Computed values

MoPt3Pd3(0001) surface (P63/m), 6.7 Å film | r2SCAN+rVV10 | E_surf: 2.18 J/m2
ZrAuGa(010) surface (Pnma), 8.0 Å film | WC (remark: doubtful: it includes the strain energy of another functional's geometry) | E_surf: 1.98 J/m2
ordered In0.25Al0.75N(11-20) surface (R3m), 4.8 Å film | HSEsol+SOC | theoretical band gap Eg: 1.99 eV
Ba3In2Bi4, slab cut parallel to the (010) plane, about 7 Å thick (on the ordered crystal's own axes) | HSE (remark: doubtful: this k-mesh is coarse for a metal) | ionization energy: 3.48 eV
Sc4Ir3Ag(11-20) surface (R-3m), 4.6 Å film | GGA-PBEsol (remark: doubtful) | electronic density of states near the Fermi level (within about 0.2 eV): 0.604 states/eV per atom
LuSeO3Cl(010) surface (Pnma), 10.2 Å film | r2SCAN+D4 | theoretical minimum direct energy gap: 4.692 eV
SrLa2Cu6(10-10) surface (P6/mmm), 6.4 Å film | BEEF-vdW | electronic density of states near the Fermi level (within about 0.2 eV): 0.865 states/eV per atom
PtAg8(001) surface (I4/mmm), 6.0 Å film | HISS (remark: doubtful) | electronic density of states near the Fermi level (within about 0.2 eV): 0.287 states/eV per atom
LaTaGe(100) surface (P4/nmm), 6.1 Å film | MACE-MPA-0 (machine-learned potential) | E_surf: 1.34 J/m2
Ba2Nb2O7 (C2/m) | HISS+SOC | theoretical band gap Eg: 6.58 eV
Pd4Ag2Cu3 (C2/m) | GGA-PBEsol | electronic density of states near the Fermi level (within about 0.4 eV): 0.570 states/eV per atom
InBi3Te4 (I4/mmm) | HSE | electronic density of states near the Fermi level (within about 0.2 eV): 0.465 states/eV per atom
Ta4Mo4Si4BC11 (P3m1) | WC | electronic density of states near the Fermi level (within about 0.4 eV): 0.443 states/eV per atom
Bi2SO6 (C2/c) | MACE-MPA-0 (machine-learned potential) | G_VRH: 38.15 GPa | Young's modulus E in the Hill approximation: 102.8 GPa | Poisson's ratio (Voigt–Reuss–Hill average): 0.347 | longitudinal sound speed in the polycrystalline material: 4.612 km/s | transverse sound velocity vt of the polycrystalline aggregate: 2.230 km/s | Debye characteristic temperature from elastic data: 316.3 K
Ba2Sr3Ga5Sn (P-6m2), neutral Ga vacancy (3-fold site), 33-atom cell | HISS | electronic density of states near the Fermi level (within about 0.4 eV): 0.192 states/eV per atom
CsYMnBr6(11-20) surface (P312), 14.0 Å film | HISS | theoretical band gap Eg: 5.34 eV